{"compound": "FeNiSi4(11-20) surface", "space_group": "R-3m", "system": "thickness t = 3.8 Å", "method": "DFT (PBEsol)", "remark": "doubtful: it includes the strain energy of another functional's geometry", "E_surf [J/m²]": 1.73}
{"compound": "CsCl-type nickel monoaluminide(110) surface", "system": "thickness t = 4.1 Å", "method": "WC", "remark": "doubtful: it includes the strain energy of another functional's geometry", "E_surf [J/m²]": 1.86}
{"compound": "copper diphosphide (CuP2)", "space_group": "P2_1/c", "system": "(001) face, thickness t = 13.9 Å", "method": "PBE+D3(BJ)", "remark": "doubtful: it includes the strain energy of another functional's geometry", "E_surf [J/m²]": 1.59}
{"compound": "Al3Cu4", "space_group": "R-3m", "method": "DFT (PBE)", "mean density of states in a window of roughly ±0.4 eV centred on EF [states/eV per atom]": 0.313}
{"compound": "MoSSe", "system": "2D slab", "method": "DFT (PBEsol)", "a-axis length [Å]": 3.202, "out-of-plane distance between the outermost atoms [Å]": 3.225}
{"compound": "PbSb2O6-type CaSb2O6", "space_group": "P-31m", "system": "(11-20) surface, 5.3 Å film", "method": "PET-MAD-S 1.6 (machine-learned potential)", "E_surf [J/m²]": 1.41}
{"compound": "In5N2P3", "space_group": "R3m", "method": "DFT (PBEsol)", "average volume per atom [Å³ per atom]": 21.2}
{"compound": "Al2CoMn", "system": "thin (110)-oriented layer, roughly 8 angstroms thick", "method": "DFT (PBEsol)", "mean density of states in a window of roughly ±0.2 eV centred on EF [states/eV per atom]": 0.815, "electron spin polarization in an energy window around EF [%]": -7.87, "maximum atom-resolved spin moment [μ_B]": 2.761}
{"compound": "AsGa3P2(010) surface", "space_group": "Imm2", "system": "thickness t = 11.8 Å", "method": "HSE06@PBE", "EA [eV]": 3.88}
{"compound": "Ge3Si2Sn", "space_group": "P3m1", "system": "neutral germanium monovacancy (next to 4 Si), 24-atom supercell, elemental reference states", "method": "PET-OMat-S (machine-learned potential)", "formation energy E_f [eV]": 2.47}
{"compound": "AgIn", "space_group": "Pm", "method": "DFT-LDA", "average volume per atom [Å³ per atom]": 19.5}
{"compound": "CoAuSi4", "space_group": "C2/m", "system": "under -0.8% of biaxial strain in the (10-10) plane (on the ordered crystal's own axes)", "method": "DFT (PBE)", "a-axis length [Å]": 6.826, "b lattice parameter [Å]": 3.880, "c lattice constant [Å]": 7.282}
{"compound": "HgNi2Pb", "space_group": "P-6m2", "method": "DFT (PBE)", "mean density of states in a window of roughly ±0.4 eV centred on EF [states/eV per atom]": 0.584}
{"compound": "AlGaInP3(11-20) surface", "space_group": "P3m1", "system": "thickness t = 5.9 Å", "method": "DFT (PBE)", "ionization energy [eV]": 5.47}
{"compound": "C2MoSi", "space_group": "P6_3mc", "system": "neutral carbon monovacancy (next to 3 Mo and 1 Si), calculated in a cell of 32 atoms", "method": "DFT (PBE)", "mean density of states in a window of roughly ±0.4 eV centred on EF [states/eV per atom]": 0.474}
{"compound": "alpha-rhodium sesquioxide(0001) surface", "system": "thickness t = 18.7 Å", "measured": "bulk Rh2O3 (III, Pbca): band gap = 1.2 eV", "method": "PBEsol0", "calculated minimum direct band gap [eV]": 2.646}